DFT results

formula; symmetry; method; mass density [g/cm^3]; decomposition energy (negative if stable) [meV per atom]; cohesive energy (E_coh) [eV/atom]; DOS at EF [per eV per atom]
Ga2Sc4O; Fd-3m; r²SCAN; 4.61; 68; 4.84; 0.36